Calculated properties

- GeCoSi (F-43m): PET-OMat-S (machine-learned potential) (remark: without LO-TO splitting) ω_max(Γ) 287 cm^-1
- tetragonal NbSiAs (P4/nmm, tetragonal), -3.6% biaxial strain in the (001) plane: PBEsol perpendicular strain ε⊥ along the (001) normal 2.017 %
- tetragonal yttrium dicarbide (I4/mmm, tetragonal), -1% uniaxial strain along [001]: PBEsol average DOS within approximately ±0.2 eV of the Fermi level 0.248 states/eV per atom, ⟨vF⟩ 9.579 10⁵ m/s, directionally averaged bare plasma frequency 7.099 eV, ωp (basal plane) 6.583 eV, ħω_p,c 8.030 eV, orientation-averaged ρλ product 10.22 10⁻¹⁶ Ω m²
- RhPtAgAl3 (P4mm): PBE volume per atom 14.9 Å³/atom
- cubic CdNi₃N (Pm-3m, cubic): r2SCAN average DOS within approximately ±0.2 eV of the Fermi level 0.573 states/eV per atom, directionally averaged bare plasma frequency 3.585 eV, orientation-averaged ρλ product 13.60 10⁻¹⁶ Ω m²
- hexagonal nickel(II) selenide: r2SCAN (remark: doubtful) ⟨vF⟩ 4.261 10⁵ m/s
- cubic Al₃Cu (Pm-3m, cubic): PET-OMAD-S (machine-learned potential) (remark: without LO-TO splitting) ω_max(Γ) 328 cm^-1
- NbWMo2 (Fm-3m): PBEsol bulk elastic modulus 268 GPa